r²SCAN ΔSCF predicts that palladium substituting for hafnium in monoclinic HfO2 [P21/c] (charge 0, atom: Pd with 6 O at 1.96 to 2.16 Å, part of the defect) (remark: such values missed their lab check, which had only other elements) has an initial-state component of the Pd 3d XPS chemical shift, referenced to palladium substituting for hafnium in the -2 charge state of 4.01 eV.